Computed values

When MoO2Cl2 adsorbed on the bare (111) facet of Ir (molecular adsorbate, areal density 0.98 nm⁻²) is calculated with rev-vdW-DF2 (remark: partly dissociated, with a bond stretched by over 18%; at best metastable, as a reacted form is lower in r2SCAN+rVV10), the shortest Mo-Ir bond length between adsorbate and surface is 2.48 Å.